Simulation summary

HSE06 gives the (101) surface plane of CuSr2 (I4/mcm, tetragonal) (10.3 Å film) (remark: doubtful: it includes the strain energy of another functional's geometry) a surface energy of 0.37 J/m2.